First-principles data

orthorhombic VSClBr (space group #44)
functional: rSCAN
remark: doubtful: it includes the strain energy of another functional's geometry
energy of formation: -1.03 eV/atom